Simulation summary

Formula; Space group; Case; Theory; Remark; Result
Ge–O bond cleavage in Ge(OH)3-OH by H2O in the aqueous phase; -; 3 further explicit waters, in pure water, associative path; ωB97M-V/C-PCM//B3LYP-D4; "this method missed its lab check; in ωB97M-V/SMD it lies below a neighboring minimum, so is no barrier from that side"; "free energy at 25 °C of the second activated complex (2 hydrogen transfers) relative to the sum of the individual reactant free energies 63.5 kJ/mol; free energy of the third transition state (2 hydrogen transfers) relative to the isolated reactants at 25 °C 65.7 kJ/mol; ΔG(TS4) vs. separated reactants (Ge–O cleavage, 25 °C) 30.1 kJ/mol"
amorphous oxide with a metal composition of In:Ga:Zn = 1:4:1; -; "O atom (of a hydroxyl; neighbours Ga at 2.03 Å (which has 5 O), Ga at 2.06 Å (5 O), In at 2.49 Å (5 O); H at 0.983 Å; 0.98 Å from the defect) at interstitial H (charge -1; as a hydroxyl; nearest metals Ga at 2.4 Å, Ga at 2.5 Å, Ga at 2.6 Å, Ga at 3.0 Å and In at 3.1 Å)"; LAK ΔSCF on r2SCAN geometries; "a learned potential made the glass; metals trap two of the electrons, and in HSE06 such forms are almost never as stable as charge +1; without the cell's charged background, about 0.2 eV higher per unit of positive charge"; O 1s chemical shift in binding energy, referenced to the average of all O sites in the defect-free film 1.45 eV
SiGe (F-43m) with Zn on 3.12% of the Si sites (7.3×10²⁰ cm⁻³); -; ordered alloy, periodic array of neutral dopants, at the undoped r2SCAN lattice, no spin-orbit coupling; LAK on r2SCAN geometries; not checked against measurements; "doping-induced valence band edge shift (aligned at the host cores) 0.292 eV; spectral weight P_Km(k) of the valence band edge state 79 %; proportion of the VBM wavefunction residing on Zn 7.1 %; E_C(doped) − E_C(undoped) with the host cores aligned 0.085 eV; spectral weight P_Km(k) of the conduction band edge state 98 %; CBM weight on Zn 0.7 %"
silicon (Si); -; Ni in an interstitial position neighboring a substitutional Sn atom (Ni_i–Sn_Si), charge +1, spin 1/2, about Cs symmetry, nucleus: Si with 1 Ni at 2.26 Å and 4 Si at 2.34 to 2.47 Å, 2.26 Å from the atom with the most spin; PBEsol on HSE06 geometries; "sensitive to the k-mesh; the isotropic part lacks core polarization"; "isotropic hyperfine constant a(²⁹Si) -4.12 MHz; silicon-29 dipolar hyperfine coupling constant (A∥ − A_iso)/2 -5.42 MHz"
single Ag atom adsorbed on the Rh(111) surface at a biaxial tensile strain of 1.5%; -; -; transition-state theory on r2SCAN+rVV10 with PBEsol's prefactor; "not checked against measurements; the slab's magnetism may be an artefact"; hopping rate per path in the easiest direction at 25 °C 4e+10 s⁻¹
an extra Cl atom in amorphous Ta4N; -; in one cell, at the most stable site, with nearby atoms Ta 2.43, Ta 2.46, Ta 2.68, Ta 2.76, Ta 2.78 Å away, without zero-point energy; RPBE on rescaled r2SCAN geometries; "not checked against measurements; a most stable site has a host atom moved to another place, and a lower one may have been missed; a learned potential made the glass"; energy of solution per solute atom at the most favorable site with respect to gas-phase Cl2 0.00 eV
the aqueous cleavage of the Si-Si bond of SiH2-SiH2 in the ring SiH2(SiH2)5 (a cluster model of amorphous silicon) by F⁻; -; 3 further explicit waters, etchant at 1 mol/L, associative path; PBE0-D3(BJ)/SMD//B3LYP-D4; "this method missed its lab check; no saddle was found, so a constrained structure stands in for it"; "relative Gibbs energy of TS2 (Si-Si cleavage, 25 °C, separated reactants = 0) 101.2 kJ/mol; Gibbs energy ΔG of transition state 3 (silicon–oxygen bond formation) at 25 °C with respect to the reactants at infinite separation 97.6 kJ/mol"
beta-Ga2O3; C2/m; Zr on Ga's site next to a vacancy of Ga, on the Ga site with 4 O neighbours at a mean 1.84 Å and the Ga site with 4 O neighbours at a mean 1.84 Å, net spin 1 μB at charge -1 and 0 μB at charge -2, in a metastable form at charge -1; HISS + one-dimensional multiphonon theory with HSE06 coupling; "it has rearranged away from the named sites; one charge is never the lowest (negative U); the host also self-traps holes; from an extrapolated curve; near or past the s-wave limit, so it only shows fast capture; such values missed their lab check badly, and real capture can be far faster"; hole capture cross-section σ_p at 300 K via direct multiphonon emission, defect charge q = -2 before capture 1.1e-14 cm²